the gas-phase dissociative ionization e⁻ + InMe3(py) → InMe2(py) + CH3⁺ + 2 e⁻, py: pyridine by B2GP-PLYP-D3(BJ)//ωB97X-D3(BJ) (remark: not checked against measurements) -> thermochemical threshold energy at 0 K 12.55 eV
electron-induced dipolar dissociation of gaseous TiClI into I⁻ and TiCl⁺ by r2SCAN-D4//ωB97X-D3(BJ) (remark: not checked against measurements) -> thermochemical threshold energy at 0 K 7.74 eV
gas-phase ion-pair formation e⁻ + GaMe2(SH) → GaMe2⁺ + SH⁻ + e⁻ by PBE0-D3(BJ)//ωB97X-D3(BJ) (remark: not checked against measurements) -> thermochemical threshold energy at 0 K 7.49 eV
electron-induced loss of a singly charged fluorine cation from gas-phase AsHF2 leaving neutral AsHF and 2 free electrons by r2SCAN-D4//ωB97X-D3(BJ) (remark: not checked against measurements) -> thermochemical threshold energy at 0 K 22.11 eV
the gas-phase dissociative electron attachment e⁻ + AuO → Au + O⁻ by r2SCAN-D4//ωB97X-D3(BJ) (remark: not checked against measurements; includes a large, rough spin-orbit shift) -> thermochemical threshold energy at 0 K 1.17 eV
gas-phase dissociative ionization e⁻ + Co(allyl)(CO) → Co(CO) + allyl⁺ + 2 e⁻ by r2SCAN-D4//ωB97X-D3(BJ) (remark: not checked against measurements) -> thermochemical threshold energy at 0 K 11.00 eV
reaction NbOCl(g) + e⁻ → NbO⁺(g) + Cl(g) + 2e⁻ by PBE0-D3(BJ)//ωB97X-D3(BJ) (remark: not checked against measurements) -> thermochemical threshold energy at 0 K 11.68 eV
gas-phase ion-pair formation e⁻ + BCl2(OMe) → BCl(OMe)⁺ + Cl⁻ + e⁻ by r2SCAN-D4//ωB97X-D3(BJ) (remark: not checked against measurements) -> thermochemical threshold energy at 0 K 8.19 eV
F-loss channel forming Si(CF3)F⁻ in DEA to gaseous Si(CF3)F2 by PBE0-D3(BJ)//ωB97X-D3(BJ) (remark: not checked against measurements) -> thermochemical threshold energy at 0 K 3.54 eV
gas-phase dissociative electron attachment e⁻ + HfMeF2 → HfMeF + F⁻ by r2SCAN-D4//ωB97X-D3(BJ) (remark: not checked against measurements; the spin-orbit correction may lower a closed shell slightly too much) -> thermochemical threshold energy at 0 K 3.73 eV
the gas-phase dissociative electron attachment e⁻ + SiH3(OCH2CF3) → SiH3⁻ + OCH2CF3 by CCSD(T)//ωB97X-D3(BJ) (remark: not checked against measurements) -> thermochemical threshold energy at 0 K 3.43 eV
electron-induced loss of a singly charged bromine cation from gas-phase RuOBr4 leaving neutral RuOBr3 and 2 free electrons by B2GP-PLYP-D3(BJ)//ωB97X-D3(BJ) (remark: not checked against measurements) -> thermochemical threshold energy at 0 K 13.23 eV
gas-phase dissociative ionization e⁻ + Zn(CH2Ph)Cl → Zn(CH2Ph)⁺ + Cl + 2 e⁻ by PBE0-D3(BJ)//ωB97X-D3(BJ) (remark: not checked against measurements) -> thermochemical threshold energy at 0 K 11.16 eV
electron-induced loss of a singly charged bromine cation from gas-phase HfCl2Br2 leaving neutral HfCl2Br and 2 free electrons by ωB97M-V//ωB97X-D3(BJ) (remark: not checked against measurements) -> thermochemical threshold energy at 0 K 16.15 eV
electron-induced heterolytic dissociation InH2(PH3) → InH2⁻ + PH3⁺ in the gas phase by ωB97M-V//ωB97X-D3(BJ) (remark: not checked against measurements) -> thermochemical threshold energy at 0 K 8.78 eV
the gas-phase dissociative electron attachment e⁻ + SiCl3(NEt2) → SiCl2(NEt2)⁻ + Cl by B2GP-PLYP-D3(BJ)//ωB97X-D3(BJ) (remark: not checked against measurements) -> thermochemical threshold energy at 0 K 2.48 eV
dissociative electron capture by gaseous HfClBr3 to give HfClBr2 + Br⁻ by PBE0-D3(BJ)//ωB97X-D3(BJ) (remark: not checked against measurements) -> thermochemical threshold energy at 0 K 1.25 eV
gas-phase ion-pair formation e⁻ + Ru(C6H6)(cod) → Ru(cod)⁻ + C6H6⁺ + e⁻, cod: 1,5-cyclooctadiene by r2SCAN-D4//ωB97X-D3(BJ) (remark: not checked against measurements) -> thermochemical threshold energy at 0 K 11.28 eV
the gas-phase dissociative electron attachment e⁻ + RhCp(cod) → Rh(cod)⁻ + Cp, cod: 1,5-cyclooctadiene by ωB97M-V//ωB97X-D3(BJ) (remark: not checked against measurements; a ground state's spin is unsure) -> thermochemical threshold energy at 0 K 3.91 eV
CHF2⁻ formation from C2HF5 by gas-phase DEA with loss of neutral CF3, parent molecule: pentafluoroethane by CCSD(T)//ωB97X-D3(BJ) (remark: not checked against measurements) -> thermochemical threshold energy at 0 K 3.41 eV
dissociative electron capture by gaseous CH2I to give CH2 + I⁻ by ωB97M-V//ωB97X-D3(BJ) (remark: not checked against measurements) -> thermochemical threshold energy at 0 K -0.19 eV
gas-phase dissociative ionization e⁻ + SiMe2(OMe) → SiMe2⁺ + OCH3 + 2 e⁻ by B2GP-PLYP-D3(BJ)//ωB97X-D3(BJ) (remark: not checked against measurements) -> thermochemical threshold energy at 0 K 11.46 eV
gas-phase dissociative electron attachment e⁻ + AlCl(SMe) → Al(SMe)⁻ + Cl by B2GP-PLYP-D3(BJ)//ωB97X-D3(BJ) (remark: not checked against measurements) -> thermochemical threshold energy at 0 K 3.02 eV
gas-phase dissociative electron attachment e⁻ + Te(OH)(OMe) → Te(OMe)⁻ + OH by B2GP-PLYP-D3(BJ)//ωB97X-D3(BJ) (remark: not checked against measurements) -> thermochemical threshold energy at 0 K 1.00 eV
gas-phase dissociative electron attachment e⁻ + SiF3(dmae) → SiF3 + dmae⁻, dmae: 2-dimethylaminoethoxo by r2SCAN-D4//ωB97X-D3(BJ) (remark: not checked against measurements) -> thermochemical threshold energy at 0 K 3.58 eV
reaction Hf(NCO)4(g) + e⁻ → Hf(NCO)3⁺(g) + NCO(g) + 2e⁻ by B2GP-PLYP-D3(BJ)//ωB97X-D3(BJ) (remark: not checked against measurements) -> thermochemical threshold energy at 0 K 12.89 eV
the gas-phase dissociative electron attachment e⁻ + GeH2(OH2) → GeH(OH2) + H⁻ by PBE0-D3(BJ)//ωB97X-D3(BJ) (remark: not checked against measurements) -> thermochemical threshold energy at 0 K 2.29 eV
gas-phase ion-pair formation e⁻ + Sn(tBu) → Sn⁻ + tBu⁺ + e⁻ by B2GP-PLYP-D3(BJ)//ωB97X-D3(BJ) (remark: not checked against measurements) -> thermochemical threshold energy at 0 K 7.42 eV
the gas-phase dissociative ionization e⁻ + Ir(NH2)2 → Ir(NH2) + NH2⁺ + 2 e⁻ by B2GP-PLYP-D3(BJ)//ωB97X-D3(BJ) (remark: not checked against measurements) -> thermochemical threshold energy at 0 K 14.75 eV
dissociative electron attachment to gas-phase WO(NH2) producing WO⁻ and NH2 by ωB97M-V//ωB97X-D3(BJ) (remark: not checked against measurements) -> thermochemical threshold energy at 0 K 2.86 eV
reaction SOF3(g) + e⁻ → SOF2⁺(g) + F(g) + 2e⁻ by PBE0-D3(BJ)//ωB97X-D3(BJ) (remark: not checked against measurements) -> thermochemical threshold energy at 0 K 13.10 eV
gas-phase dissociative ionization e⁻ + Sb(SiMe3)3 → Sb(SiMe3)2⁺ + SiMe3 + 2 e⁻ by ωB97M-V//ωB97X-D3(BJ) (remark: not checked against measurements; a ground state's spin is unsure) -> thermochemical threshold energy at 0 K 9.91 eV